DFT results

A Ru dopant on a Sr site (Ru_Sr) in cubic perovskite strontium titanium trioxide was studied in DD-RSH-CAM, where its nearest-neighbor Ru-O distance (charge state -2) equals 2.09 Å and its distance of the Ru atom from the lattice site, charge -2 equals 1.69 Å.